When PtPd2Ca3 (space group #123) is calculated with r²SCAN, the ε_2^inter(3 eV) is 5.2 and the ε_2^inter(5 eV) is 3.5. We ran r²SCAN on Nb2Ta2C3 (space group #12) and found that its ε_2^inter(0.5 eV) is 34, its ε_2^inter(0.75 eV) is 33, its ε_2^inter(1 eV) is 32, its ε_2^inter(1.25 eV) is 28, its ε_2^inter(1.5 eV) is 27 and its ε_2^inter(2 eV) is 21. We ran r²SCAN on AuPd3Ta (space group #12) and found that its ε_2^inter(3 eV) is 21 and its ε_2^inter(5 eV) is 8.8. When Pd5Ca2P2 (space group #123) is calculated with r²SCAN, the ε_2^inter(0.5 eV) is 29, the ε_2^inter(0.75 eV) is 40, the ε_2^inter(1 eV) is 40, the ε_2^inter(1.25 eV) is 37, the ε_2^inter(1.5 eV) is 30 and the ε_2^inter(2 eV) is 22. When Ba5In5Si (space group P-6m2) is calculated with r²SCAN, the ε_2^inter(0.5 eV) is 21, the ε_2^inter(0.75 eV) is 23, the ε_2^inter(1 eV) is 25, the ε_2^inter(1.25 eV) is 29, the ε_2^inter(1.5 eV) is 22 and the ε_2^inter(2 eV) is 20. We ran r²SCAN on Ir3RuY4 (space group #139) and found that its ε_2^inter(0.5 eV) is 109, its ε_2^inter(0.75 eV) is 59, its ε_2^inter(1 eV) is 39, its ε_2^inter(1.25 eV) is 25, its ε_2^inter(1.5 eV) is 16 and its ε_2^inter(2 eV) is 9.4. We ran r²SCAN on GaMg5 (space group #65) and found that its ε_2^inter(3 eV) is 4.8 and its ε_2^inter(5 eV) is 0.86. We ran r²SCAN on AlZrY2 (space group #44) and found that its ε_2^inter(3 eV) is 13 and its ε_2^inter(5 eV) is 6.1.